Calculated properties

1. substrate-free film of 3 cation layers cut parallel to (001) from crystalline TiO2 of the α-PbO2 structure type (Pbcn), indexed on a 4.5 × 5.5 × 4.9 Å cell, bare: HSE06 on r²SCAN+rVV10 geometries (remark: not checked against measurements; these methods wrongly put other TiO2 phases below rutile) total energy referenced to the bulk rutile structure (space group P42/mnm) 675.3 meV per cation, total energy of the uncleaved crystal relative to that of bulk rutile (space group P42/mnm) -6.7 meV per cation